ZnMgSr4Sb2As2 in Cm, monoclinic | HSE06 | formation energy from the elements -1.1 eV/atom
fergusonite YNbO4 in C2/c, Mn substituting for Nb, 1 in 4 | PBEsol | energy of substitution 5.1 eV
Sn2Al3ZnCa3 (10-10) surface in P-62m, hexagonal, 18.8 Å film | r²SCAN | calculated E_gap 0.0 eV
Na4RbI5 (010) surface in C2/m, monoclinic, 9.3 Å film | LDA | EA 2.3 eV